First-principles data

compound & space group & case & method & remark & result \\
\hline
LiAgB$_2$S$_4$ & I-4, tetragonal & phosphorus replacing sulfur ($\mathrm{P_{S}}$) & the study of a defect (r2SCAN, along one configuration coordinate) & - & room-temperature spectral width of the acceptor emission 0.29 eV; defect electron-phonon coupling strength (Huang-Rhys S) 4.6 \\
Ca7Ta16PoO48 & Pm & - & r2SCANh & - & calculated SOC-corrected band gap 2.33 eV; ρ$_{calc}$ 7.63 g/cc; E$_{hull}$ (compound itself excluded from the hull) 26 meV per atom \\
Sc$_2$AsP & R-3m, rhombohedral & - & DFT (LDA) & - & ρ$_{calc}$ 4.43 g/cc; E$_{hull}$ (compound itself excluded from the hull) 2 meV per atom; density of states at the Fermi level 0.14 per eV per atom \\
Ga17Sn6SbO40 & P1 & - & r2SCANh & - & heat of formation -1.94 eV atom⁻¹ \\
LiIrAl2 & Fm-3m & - & DFT-HSE06 & - & calculated electronic band gap 0.00 eV \\
cubic zirconium nitride & - & interstitial helium ($\mathrm{He_{i}}$) & DFT-r2SCAN & - & binding energy E$_b$ of one inserted He atom -3.74 eV; effective volume of one added helium atom 5.4 Å^3; total magnetic moment of the cell with one extra He atom relative to the pristine cell 0.00 μ_B \\
Fe3Co2As4 & P42/m & - & DFT-r2SCAN & - & V/N 14.7 Å³/atom \\
BaMo$_3$(OH)S$_3$ & P2$_1$/m, monoclinic & - & DFT-r2SCAN & - & magnetic moment per atom 0.00 Bohr magnetons per atom \\
CsSc2Hf2N5 & R-3m & - & DFT-r2SCAN & - & heat of formation -1.75 eV atom⁻¹ \\
Rb3NaMg6Sn2O12 & C2/m & - & DFT-r2SCAN & - & V/N 12.1 Å³/atom \\
Li$_4$GaAl$_3$O$_8$ & C2, monoclinic & - & an optimally tuned hybrid with spin-orbit coupling & - & calculated electronic band gap 7.89 eV \\
AgCuAuTaTe4 & P-42m & - & r2SCAN+rVV10 & - & bulk modulus B 30 GPa \\
OsPt2Sb2As2Te2 & Pca21 & temperature: 300 & Boltzmann equation in PET-MAD, on a structure that the potential relaxed and DFT didn't & without scattering by electrons & phononic thermal conductivity κ$_{ph}$ parallel to the crystallographic b axis at room temperature from the BTE with a machine learning potential (MLP) 8.51 W/m-K; lattice thermal conductivity along the c axis at room temperature (BTE, MLIP) 11.76 W/m-K \\
AgIr(SO4)2 & C2/m & - & DFT-HSE06 & - & heat of formation -1.06 eV atom⁻¹ \\
PmScO$_3$ & Pnma, orthorhombic & - & DFT-r2SCAN & 4f levels left out & calculated electronic band gap 4.95 eV \\
ScCo$_7$Ga$_{16}$ & I4/mmm, tetragonal & - & DFT-r2SCAN & - & bulk modulus B 104 GPa \\
Li$_3$SbSe$_4$ & Pna2$_1$, orthorhombic & - & r2SCAN+rVV10 & - & V/N 24.6 Å³/atom \\
CdIn$_4$P$_4$S & R3m, rhombohedral & (11-23) face & r2SCAN+rVV10 & may be polar & surface energy per unit area 0.95 J m-2 \\
Y$_3$Si$_6$N$_{10}$F & P4bm, tetragonal & ISPIN = 1 & DFT-r2SCAN & - & calculated E$_g$^dir 2.41 eV \\
Cs$_2$AgYCl$_6$ & Fm-3m, cubic & (1 1 0) face, against: InP & band alignment (HSE06, as a correction to r2SCAN+rVV10) & about 1.4 eV less on a face of like energy & VBO for holes coming from InP (HSE06, most stable face) 1.97 eV; lower of the HSE06 electron and hole injection barriers from InP 1.97 eV \\
Li$_2$CuGaAl$_2$Ge$_6$N$_{12}$ & Pc, monoclinic & - & DFT-r2SCAN & - & shear elastic modulus 104 GPa; Young's modulus E 260 GPa \\
CrVO$_5$ & P2$_1$/m, monoclinic & - & r2SCAN+U+rVV10 & - & V/N 11.0 Å³/atom \\
Hf$_3$Ti$_5$Al & P-62c, hexagonal & - & DFT-r2SCAN & - & magnetic moment per atom 0.15 Bohr magnetons per atom \\
K$_{15}$Sc$_7$Ir$_8$O$_{30}$ & C2/m, monoclinic & - & DFT-HSE06 & - & calculated electronic band gap 3.48 eV \\
tin telluride & Pnma, orthorhombic & - & DFT-r2SCAN & - & magnetic moment per atom 0.00 Bohr magnetons per atom \\
Y$_2$BiSbO$_7$ & C222$_1$, orthorhombic & - & DFT-r2SCAN & - & heat of formation -2.64 eV atom⁻¹ \\
Ni$_6$IrCu & Fm-3m, cubic & - & DFT-r2SCAN & - & ρ$_{calc}$ 11.25 g/cc; E$_{hull}$ (compound itself excluded from the hull) 22 meV per atom; E$_{coh}$ 4.85 eV atom⁻¹; density of states at the Fermi level 1.04 per eV per atom \\
La$_4$Sn$_2$NF & Pmn2$_1$, orthorhombic & - & DFT-r2SCAN & - & bulk modulus B 41 GPa \\
LaPa$_3$C$_4$ & P4/mmm, tetragonal & - & r2SCAN+rVV10 & - & magnetic moment per atom 0.00 Bohr magnetons per atom \\
Y$_2$Rh$_6$B & Fm-3m, cubic & neutral yttrium vacancy ($\mathrm{V_{Y}}$), in the yttrium-rich limit & DFT-r2SCAN & - & energy of formation 5.75 eV \\
La$_2$UO$_6$ & P2$_1$2$_1$2$_1$, orthorhombic & - & DFT-HSE06 & - & calculated electronic band gap 4.06 eV \\
Ag$_2$SnCl$_6$ & R-3, rhombohedral & - & DFT-HSE06 & - & calculated electronic band gap 3.23 eV \\